Calculated properties

KNaPdSe2 (110) in Cmc2_1, 3.6 Å thick film; r²SCAN; IP: 3.5 eV
GaAlSe3 in Cmc2_1, atomically thin sheet, number of layers: 3; TASK; IP: 6.4 eV
BaPd3Ge in Imma, neutral missing Pd atom (v_Pd) (site 2 of 2), 30-atom cell, chemical potentials of the pure elements; mBEEF (remark: doubtful: it includes the strain energy of another functional's geometry); defect formation energy: 1.1 eV
MgZrAuIn in F-43m; DFT-LDA (remark: doubtful: the average over energy may be far from the value at the Fermi level itself, and can even change the other way); N(E) within ~0.4 eV of EF: 0.679 states/eV per atom
LiBaAlF6 in P312, neutral missing F atom (v_F), supercell size: 27 atoms; GGA-PBEsol; calculated largest Eg near the Fermi energy: 5.095 eV; calculated energy gap between occupied and unoccupied states: 0.603 eV
strontium tungstate (SrWO4) in C2/c, Sr-site Ta (Ta_Sr), sublattice concentration 1/4; DFT-LDA (remark: doubtful: the moment doesn't fit the electron count, so bands are partly filled on this k-mesh); total spin moment per cell: 0.778 μB; maximum site-projected spin moment: 0.080 μB
Ir2RhCo4Ni in P4/mmm, neutral Rh-on-Ir antisite (Rh_Ir) (next to 8 Co and 4 Ni), 32-atom cell, chemical potentials of the pure elements; GGA-PBEsol; defect formation energy: 0.1 eV
Mg7Sc7P2Se12 in P1, far configuration; DFT-LDA; N(E) within ~0.4 eV of EF: 0.498 states/eV per atom
RuFeIr4 in Pmmm, neutral Fe vacancy, 36-atom cell, from the pure elements; HSE (remark: doubtful: it includes the strain energy of another functional's geometry); defect formation energy: 2.5 eV
Sc3Co2Zn3 in P-62m; r2SCAN+rVV10; N(E) within ~0.4 eV of EF: 0.776 states/eV per atom
SrCaCu2F8 in I-4, Cu-site In (In_Cu) (site 2 of 2), sublattice concentration 1/8; HSE (remark: doubtful); calculated largest Eg near the Fermi energy: 1.774 eV
Nb4C2SiGe in P-6m2; r²SCAN; N(E) within ~0.2 eV of EF: 0.341 states/eV per atom
Ta5Nb3C8 in P4/mmm; AM05; N(E) within ~0.4 eV of EF: 0.336 states/eV per atom
Sc4AuCu2Ga in R-3m; r²SCAN; N(E) within ~0.4 eV of EF: 0.657 states/eV per atom
ScAuIn, (11-20)-oriented film, thickness ≈ 9 Å; OFR2; calculated band gap: 0.0 eV
CaY2Te3 (11-20) in P-3m1, 4.4 Å thick film; r²SCAN; mean nearest-neighbour distance: 2.973 Å; z_max − z_min of the slab's atomic positions: 3.161 Å; shortest interatomic distance: 2.964 Å